Computed values

DFT (PBE) predicts that B2 Na4 O5 (C2/c) has a mean distance from Na to its 4 nearest neighbours of 2.399 Å. DFT (PBE) predicts that Cs4NaLi3Si2O8 (P1) has a mean distance from Na to its 4 nearest neighbours of 2.263 Å. DFT (PBEsol) predicts that NaLi3InVO6 (P1) has a mean distance from Na to its 4 nearest neighbours of 2.384 Å. DFT (PBEsol) gives In1 Na4 O6 V1 (Cm) a mean distance from Na to its 4 nearest neighbours of 2.367 Å.